First-principles data

Task: estimate the r2SCAN meta-GGA result for CaBi2PdO6 in R3.
Answer: largest longitudinal e 4.72 C/m², size of hydrostatic d 20.6 pC/N, largest longitudinal g 113 mV m/N, largest thickness coupling k2 29.1 %, largest shear thickness coupling k2 62.5 % and largest clamped film e31f 7.78 C/m²

Q: What does r2SCAN and HSE06 give for GaCu2LaSr2O7 in Ima2?
A: The largest longitudinal e is 0.67 C/m², the largest longitudinal d is 4.0 pC/N, the largest shear d is 6.6 pC/N, the size of hydrostatic d is 0.4 pC/N, the largest longitudinal g is 27.0 mV m/N and the largest thickness coupling k2 is 1.3 %.

Q: What does r2SCAN meta-GGA give for NbFeSb in F-43m?
A: The largest longitudinal e is 2.41 C/m², the largest longitudinal d is 16.8 pC/N, the largest shear d is 29.1 pC/N, the size of hydrostatic d is 0.0 pC/N, the largest longitudinal g is 39.8 mV m/N and the largest thickness coupling k2 is 5.5 %.

Q: What does r2SCAN meta-GGA give for NaCa4B3O9 in Ama2?
A: The largest longitudinal e is 0.94 C/m², the size of hydrostatic d is 3.0 pC/N, the largest longitudinal g is 103 mV m/N, the largest thickness coupling k2 is 3.0 %, the largest clamped film e31f is 1.94 C/m² and the largest harvesting figure is 18.1 GPa.